First-principles data

Q: What does binary-encounter-Bethe (BEB) theory on Hartree-Fock orbitals with an ωB97M-V threshold give for gaseous TaCl4(NH2) (name: amidotetrachlorotantalum) (remark: not checked against measurements; Hartree-Fock's electronic state may differ from DFT's)?
A: The total electron-impact ionization cross section Q$_{ion}$(12 eV) is 0.140 Å², the total electron-impact ionization cross section Q$_{ion}$(15 eV) is 1.66 Å², the total electron-impact ionization cross section Q$_{ion}$(20 eV) is 6.03 Å², the total electron-impact ionization cross section Q$_{ion}$(30 eV) is 12.0 Å², the total electron-impact ionization cross section Q$_{ion}$(50 eV) is 16.8 Å² and the total electron-impact ionization cross section Q$_{ion}$(70 eV) is 17.9 Å².

Q: What does binary-encounter-Bethe (BEB) theory on Hartree-Fock orbitals with an ωB97M-V threshold give for gaseous PHF2 (name: difluorophosphine) (remark: not checked against measurements)?
A: The total electron-impact ionization cross section Q$_{ion}$(12 eV) is 0.122 Å², the total electron-impact ionization cross section Q$_{ion}$(15 eV) is 0.460 Å², the total electron-impact ionization cross section Q$_{ion}$(20 eV) is 1.07 Å², the total electron-impact ionization cross section Q$_{ion}$(30 eV) is 2.62 Å², the total electron-impact ionization cross section Q$_{ion}$(50 eV) is 4.20 Å² and the total electron-impact ionization cross section Q$_{ion}$(70 eV) is 4.79 Å².

Q: What does binary-encounter-Bethe (BEB) theory on Hartree-Fock orbitals with an ωB97M-V threshold give for gaseous SiF(NCO) (name: fluoro(isocyanato)silicon) (remark: not checked against measurements)?
A: The total electron-impact ionization cross section Q$_{ion}$(12 eV) is 0.246 Å², the total electron-impact ionization cross section Q$_{ion}$(15 eV) is 0.838 Å², the total electron-impact ionization cross section Q$_{ion}$(20 eV) is 2.01 Å², the total electron-impact ionization cross section Q$_{ion}$(30 eV) is 4.36 Å², the total electron-impact ionization cross section Q$_{ion}$(50 eV) is 6.61 Å² and the total electron-impact ionization cross section Q$_{ion}$(70 eV) is 7.36 Å².

Task: estimate the binary-encounter-Bethe (BEB) theory on Hartree-Fock orbitals with an ωB97M-V threshold result for gaseous ZnCl2(NMe3) (name: dichloro(trimethylamine)zinc) (remark: not checked against measurements).
Answer: total electron-impact ionization cross section Q$_{ion}$(12 eV) 0.736 Å², total electron-impact ionization cross section Q$_{ion}$(15 eV) 2.73 Å², total electron-impact ionization cross section Q$_{ion}$(20 eV) 6.73 Å², total electron-impact ionization cross section Q$_{ion}$(30 eV) 12.7 Å², total electron-impact ionization cross section Q$_{ion}$(50 eV) 17.9 Å² and total electron-impact ionization cross section Q$_{ion}$(70 eV) 19.1 Å²